Computed values

formula; symmetry; functional; ΔHf [eV/atom]
GeTa2O6; Cc, monoclinic; r²SCAN+rVV10; -2.72